First-principles data

Calculations on a Ga atom (bonded to 4 O; 3.88 Å from the defect) at an O vacancy holding one H (charge +1; as H on metal; the missing O was bonded to 2 Ga and 1 Zn; nearest metals Ga at 1.8 Å, Zn at 2.0 Å, Ga at 2.8 Å, Zn at 3.2 Å and In at 3.3 Å) in amorphous InGaZnO4 with DFT (r2SCAN) (remark: such values missed their lab check; a learned potential made the glass) yield a ⁷¹Ga quadrupole coupling constant (C_Q) of -12.4 MHz and a quadrupolar asymmetry parameter ηQ of 0.49.